PBEsol on HSE06 geometries gives the point defect $\mathrm{Au_{In}}$ in bixbyite diindium trioxide (charge +1, spin 1/2, on the In site with 6 O at a mean 2.18 Å, about Ci symmetry, nucleus: In with 6 O at 2.12 to 2.28 Å, 3.38 Å from the atom with the most spin, mean of 2 alike) (remark: this charge is never the stable one; the isotropic part lacks core polarization) an isotropic part of the ¹¹⁵In hyperfine interaction of -48.5 MHz and a b(¹¹⁵In) (A∥ = a + 2b) of -0.81 MHz.
PBEsol on HSE06 geometries predicts that In on P's site in zinc-blende InP (F-43m) (charge +2, spin 1, about C3v symmetry, nucleus: In with 4 In at 2.85 to 3.34 Å, part of the defect and with the most spin) (remark: the ground state is unsure; the isotropic part lacks core polarization) has an isotropic part of the ¹¹⁵In hyperfine interaction of -122 MHz and a b(¹¹⁵In) (A∥ = a + 2b) of -69.1 MHz.
PBEsol on HSE06 geometries predicts that the point defect $\mathrm{Au_{Ga}}$ in indium gallium zinc oxide (#10) (Ga and Zn ordered in rows, charge -1, spin 1/2, about Cs symmetry, nucleus: In with 6 O at 2.15 to 2.22 Å, 3.64 Å from the atom with the most spin, mean of 2 alike) (remark: the isotropic part lacks core polarization) has an isotropic part of the ¹¹⁵In hyperfine interaction of -4.68 MHz and a b(¹¹⁵In) (A∥ = a + 2b) of 0.72 MHz.